First-principles data

[HSE06 hybrid DFT] PtAu2Cu4 (I4/mmm), Al substituting for Pt, 1 in 4: electronic density of states near the Fermi level (within about 0.4 eV) = 0.240 states/eV per atom
[DFT (PBEsol)] TiNi7 (Fm-3m), neutral Ti-on-Ni antisite (next to 12 Ni), 32-atom cell: electronic density of states near the Fermi level (within about 0.4 eV) = 1.239 states/eV per atom, spin polarization near the Fermi level = -18.37 %, net μ_spin per cell = 4.517 μ_B, maximum spin magnetic moment on a single atom = 0.402 μ_B